* H4RhY [Cmcm, no. 63]: PBEsol net magnetization 0.00 μB/atom
* AsBe3P [I212121, no. 24]: r2SCAN+rVV10 net magnetization 0.00 μB/atom
* Li4O4Si [P42/m, no. 84]: r2SCAN net magnetization 0.00 μB/atom
* HfSe4SnTl2 [C2/c, no. 15]: r2SCAN+rVV10 net magnetization 0.00 μB/atom
* LiTaF6 [R-3]: r2SCAN net magnetization 0.00 μB/atom
* Au4BaSb2 [R-3m, no. 166]: r2SCAN+rVV10 net magnetization 0.00 μB/atom
* CaGa2N2 [P63/mmc, no. 194]: r2SCAN net magnetization 0.00 μB/atom
* Rb2CdCr2O8·2H2O [P-1, no. 2]: r2SCAN+rVV10 net magnetization 0.00 μB/atom
* InSn2Se2Br [P3m1]: r2SCAN+rVV10 net magnetization 0.00 μB/atom
* Sr2AsCl [R-3m]: r2SCAN+rVV10 net magnetization 0.00 μB/atom
* KLiO [P4/nmm, no. 129]: r2SCAN+rVV10 net magnetization 0.00 μB/atom
* CsSbSn [P212121, no. 19]: r2SCAN+rVV10 net magnetization 0.00 μB/atom
* CMo2SiTh [Cmcm, no. 63]: r2SCAN net magnetization 0.00 μB/atom
* BiTeY [P4/nmm, no. 129]: PBEsol net magnetization 0.00 μB/atom
* TaRhP [Pnma]: optB86b-vdW net magnetization 0.00 μB/atom
* InNZn [P4/nmm, no. 129]: r2SCAN+rVV10 net magnetization 0.00 μB/atom
* CeRh6Si4 [P-6m2, no. 187]: PBE net magnetization 0.00 μB/atom
* O4TeTl2 [C2/c, no. 15]: r2SCAN net magnetization 0.00 μB/atom
* Bi6CsSr [R-3m, no. 166]: r2SCAN net magnetization 0.00 μB/atom
* Ca4Ga3Te [Cmcm, no. 63]: r2SCAN net magnetization 0.00 μB/atom
* Ca2YbGa2H2 [I4/mmm]: PBE net magnetization 0.00 μB/atom
* B4Rh6Ti [P-6m2, no. 187]: r2SCAN (remark: the magnetic order is undecided) net magnetization 0.05 μB/atom
* MgZrF6 [R-3]: r2SCAN net magnetization 0.00 μB/atom
* GeIr3Zn2 [P4/nmm, no. 129]: r2SCAN net magnetization 0.00 μB/atom